ordered HgS0.25Se0.75 (No. 115) by PET-MAD-S 1.6 (machine-learned potential) => V/N 28.9 Å3/atom